Within PBE+U, cubic IrMn₃F₁₂ (Im3̄m, #229) is found to have a calculated k-mesh bandgap (can be wider than the actual bandgap, values under 0.1 eV given as 0) of 0.00 eV.